Computed values

[PBE] (100) rutile germanium(IV) oxide surface in P42/mnm, tetragonal, 11.1 Å thin film: electron affinity = 6.21 eV
[AM05] (010) monoclinic Cu2NiSn surface in P21/m, monoclinic, 6.4 Å thin film: surface energy = 1.48 J/m2
[PBE] (100) tetragonal CeNi2SiGe surface in I4mm, tetragonal, 8.2 Å thin film: mean distance to the nearest neighbour = 2.411 Å, distance between the film's outermost nuclei = 6.552 Å, shortest distance between two atoms = 2.257 Å
[PBEsol] orthorhombic Ba2TiSnO6 in Amm2, orthorhombic, neutral O vacancy (V_{O}) (next to 1 Ti), 30-atom simulation cell: largest shift of a host atom = 0.322 Å
[PET-OMAD-S+D3(BJ) (machine-learned potential)] Bi4S3Te3 in C2/m, sheet, 2 layers: cleavage energy = 0.59 J/m2
[PBEsol] CoNiBr4 in C2/m: largest spin moment on one atom = 2.383 μB
[PBEsol+D3(BJ)] tetragonal ordered AlSb0.5As0.25P0.25 in P-42m, tetragonal (remark: doubtful: it includes the strain energy of another functional's geometry): energy of mixing from Al4Sb3P and Al4As3P in the P-43m structure = 19.83 meV/atom
[HSE06@PBE] MgCdZn2S4 in P3m1, neutral S interstitial, under +1.5% of biaxial strain in the (0001) plane, 32-atom cell: calculated widest gap near the Fermi level = 2.276 eV, calculated gap between filled and empty levels = 2.276 eV
[PBE] calcite-type indium(III) borate in R-3c, rhombohedral: static dielectric constant = 10.2
[PBEsol] Ag3Pd in Pm-3m: density = 11.13 g/cm³, mean distance to the nearest neighbour = 2.831 Å, lattice constant a = 4.003 Å, mean distance from Ag to its 12 nearest neighbours = 2.831 Å, mean distance from Pd to its 12 nearest neighbours = 2.831 Å
[PBEsol] rhombohedral ordered CoGe0.125Si0.875 in R3, rhombohedral, Ru atom occupying a Co lattice site (Ru_{Co}) (site 3 of 4), 12.5% Ru doping (remark: doubtful: the moment doesn't fit the electron count, so bands are partly filled on this k-mesh): net spin moment of the cell = 0.697 μB, largest spin moment on one atom = 0.154 μB
[PBE] (001) rock-salt zirconium(IV) carbide surface, 7.1 Å thin film: density of states within about 0.2 eV of the Fermi level = 0.181 states/eV per atom